DFT results

[HSE06 on r²SCAN geometries] amorphous indium gallium oxide with an atomic In:Ga ratio of 1:2, O atom (bonded to 2 Ga at 1.77 to 1.78 Å), defect-free quenched configuration #8 (remark: such values missed their lab check; a learned potential made the glass; the sign means little, as η is near 1): quadrupole coupling C_Q of ¹⁷O = -5.23 MHz
[LAK on r²SCAN geometries] amorphous indium gallium oxide with an atomic In:Ga ratio of 1:5, O atom (bonded to 3 Ga; 1.77 Å from the defect) at interstitial H (charge -1; as a hydroxyl; nearest metals Ga at 2.4 Å, Ga at 2.5 Å, In at 2.6 Å, Ga at 3.0 Å and Ga at 3.1 Å) (remark: such values missed their lab check; a learned potential made the glass; metals trap two of the electrons, and in HSE06 such forms are almost never as stable as charge +1): quadrupole coupling C_Q of ¹⁷O = 4.10 MHz
[LAK on r²SCAN geometries] amorphous In-Ga-Zn oxide (In:Ga:Zn = 3:2:1), O atom (bonded to 2 Ga and 1 Zn; to 1 In, 2 Ga and 1 Zn without the defect; 2.57 Å from the defect) at interstitial H (charge -1; as a hydroxyl; nearest metals Zn at 2.4 Å, Ga at 2.4 Å, Ga at 2.5 Å, Ga at 2.7 Å and In at 2.9 Å) (remark: such values missed their lab check; a learned potential made the glass; metals trap two of the electrons, and in HSE06 such forms are almost never as stable as charge +1; includes a lasting rearrangement of the glass): quadrupole coupling C_Q of ¹⁷O = 3.97 MHz
[r2SCAN] amorphous gallium zinc oxide with an atomic Ga:Zn ratio of 5:1, O atom (bonded to 3 Ga; 2.80 Å from the defect) at an O vacancy holding one H (charge -1; as H on metal; the missing O was bonded to 3 Ga; nearest metals Ga at 1.8 Å, Ga at 1.8 Å, Ga at 2.5 Å, Ga at 3.4 Å and Ga at 3.7 Å) (remark: such values missed their lab check; a learned potential made the glass; metals trap two of the electrons): quadrupole coupling C_Q of ¹⁷O = 4.79 MHz, field-gradient asymmetry η = 0.44
[r2SCAN] a-In–Ga–Zn–O with cation ratio In:Ga:Zn = 5:1:6, O atom (bonded to 4 Zn; 3.55 Å from the defect) at interstitial H (charge -1; as a hydroxyl; nearest metals Zn at 2.4 Å, Zn at 2.4 Å, Zn at 2.4 Å, Ga at 2.6 Å and In at 2.7 Å) (remark: such values missed their lab check; a learned potential made the glass; it may ionize in a larger cell; metals trap two of the electrons, and in HSE06 such forms are almost never as stable as charge +1; includes a lasting rearrangement of the glass): quadrupole coupling C_Q of ¹⁷O = 0.50 MHz, field-gradient asymmetry η = 0.50
[r2SCAN] amorphous In-Ga-Zn oxide (In:Ga:Zn = 1:1:2), O atom (bonded to 1 Ga and 3 Zn; 2.98 Å from the defect) at an O vacancy (charge 0; the missing O was bonded to 1 Ga and 3 Zn; nearest metals Ga at 1.4 Å, Zn at 1.7 Å, Zn at 1.7 Å, Zn at 2.3 Å and Zn at 3.3 Å) (remark: such values missed their lab check; a learned potential made the glass): quadrupole coupling C_Q of ¹⁷O = -2.44 MHz, field-gradient asymmetry η = 0.54
[HSE06 on r²SCAN geometries] amorphous Ga2O3, O atom (bonded to 3 Ga at 1.83 to 1.89 Å), defect-free, quenched sample 7 (remark: such values missed their lab check; a learned potential made the glass): quadrupole coupling C_Q of ¹⁷O = 5.02 MHz
[r2SCAN] amorphous indium zinc oxide with an atomic In:Zn ratio of 2:1, O atom (bonded to 3 In and 1 Zn at 1.97 to 2.28 Å), defect-free quenched configuration #8 (remark: such values missed their lab check; a learned potential made the glass): quadrupole coupling C_Q of ¹⁷O = -2.13 MHz, field-gradient asymmetry η = 0.55
[HSE06 on r²SCAN geometries] a-In–Ga–Zn–O with cation ratio In:Ga:Zn = 1:3:6, O atom (bonded to 1 In, 1 Ga and 1 Zn at 1.84 to 2.16 Å), defect-free quenched configuration #7 (remark: such values missed their lab check; a learned potential made the glass): quadrupole coupling C_Q of ¹⁷O = 5.35 MHz
[HSE06 on r²SCAN geometries] a-In–Ga–Zn–O with cation ratio In:Ga:Zn = 1:4:1, O atom (bonded to 2 Ga and 1 Zn; 3.54 Å from the defect) at interstitial H (charge -1; as a hydroxyl; nearest metals Ga at 2.4 Å, Zn at 2.5 Å, Ga at 2.8 Å, In at 2.8 Å and Zn at 3.0 Å) (remark: such values missed their lab check; a learned potential made the glass; metals trap two of the electrons, and in HSE06 such forms are almost never as stable as charge +1): quadrupole coupling C_Q of ¹⁷O = 6.01 MHz
[HSE06 on r²SCAN geometries] amorphous In-Zn oxide (In:Zn = 5:1), O atom (bonded to 2 In and 1 Zn; 2.73 Å from the defect) at interstitial H (charge +1; as a hydroxyl; nearest metals Zn at 2.5 Å, In at 2.6 Å, In at 2.6 Å, In at 3.0 Å and Zn at 3.2 Å) (remark: such values missed their lab check; a learned potential made the glass): quadrupole coupling C_Q of ¹⁷O = 5.38 MHz
[HSE06 on r²SCAN geometries] amorphous In-Ga-Zn oxide (In:Ga:Zn = 3:1:1), O atom (bonded to 4 In; to 3 In, 1 Ga and 1 Zn without the defect; 1.73 Å from the defect) at an O vacancy (charge +2; the missing O was bonded to 4 In; nearest metals In at 2.2 Å, In at 2.4 Å, In at 2.5 Å, In at 2.8 Å and Zn at 3.3 Å) (remark: such values missed their lab check; a learned potential made the glass; includes a lasting rearrangement of the glass; the sign means little, as η is near 1): quadrupole coupling C_Q of ¹⁷O = 1.01 MHz